DFT results

* K2ZnGe3 in P6/mmm: r²SCAN D_calc 3.64 g/cm3, cohesion energy 2.67 eV/atom, density of states at the Fermi level 0.23 per eV per atom
* S1 Ta2 in #129: PBE D_calc 12.25 g/cm3, decomposition energy (negative if stable) 67 meV atom⁻¹, cohesion energy 7.02 eV/atom, density of states at the Fermi level 0.69 per eV per atom
* Ba1 F6 Li2 Pb1 in #146: PBEsol D_calc 6.35 g/cm3
* Cd2 Pt2 U1 in #139: r²SCAN D_calc 14.38 g/cm3, decomposition energy (negative if stable) 78 meV atom⁻¹, cohesion energy 4.31 eV/atom, density of states at the Fermi level 0.72 per eV per atom
* U4BC3 in C2/m: r²SCAN D_calc 13.38 g/cm3, decomposition energy (negative if stable) 187 meV atom⁻¹, cohesion energy 6.53 eV/atom, density of states at the Fermi level 0.98 per eV per atom
* AgCuF3 in Pnma: r²SCAN D_calc 6.08 g/cm3, cohesion energy 3.46 eV/atom
* HfCo3Ni2 in P6/mmm: PBE D_calc 10.22 g/cm3, decomposition energy (negative if stable) 99 meV atom⁻¹, cohesion energy 5.36 eV/atom, density of states at the Fermi level 1.08 per eV per atom
* Eu2 La3 Pb3 in #193: r²SCAN D_calc 7.85 g/cm3, decomposition energy (negative if stable) 4 meV atom⁻¹, cohesion energy 3.83 eV/atom, density of states at the Fermi level 0.16 per eV per atom